Within LDA, Al4SrY (#216) is found to have a cell volume per atom of 21 Å3/atom.